DFT results

Within r2SCAN with half a core hole, an O atom (of a hydroxyl; neighbours Zn at 2.03 Å (which has 4 O), In at 2.23 Å (5 O), In at 2.24 Å (6 O); H at 0.969 Å; 0.97 Å from the defect) at interstitial H (charge +1; as a hydroxyl; nearest metals Zn at 2.3 Å, In at 2.4 Å, In at 2.6 Å, In at 2.7 Å and In at 3.5 Å) in amorphous In-Ga-Zn oxide (In:Ga:Zn = 3:2:1) (1 eV broadening, energy scale calibrated to ZnO's measured peak) (remark: such values missed their lab check; a learned potential made the glass) is found to have a rising-edge energy at 0.25 Mb in the O K-edge absorption spectrum of 533.28 eV, a centroid energy of the O K-edge absorption spectrum between 528 and 548 eV of 539.96 eV, an energy of the 1st of 4 peaks in the oxygen K-edge X-ray absorption spectrum of 534.7 eV, an E_peak (O K-edge XAS, 2nd of 4 peaks) of 536.6 eV, an O K-edge XANES peak position (peak 3 of 4) of 539.6 eV and an oxygen K-edge absorption peak energy (4th of 4 peaks) of 541.7 eV.